According to r²SCAN+rVV10, the reaction OH* + NH3 → NH2* + H2O (surface group's replacement) on hydroxyl-covered β-Ga2O3(010) surface bearing 5.8 terminal and 5.8 bridging OH groups nm⁻² (1.37 nm² cell) has a r(Ga-N), bond formed, in the product geometry of 1.91 Å.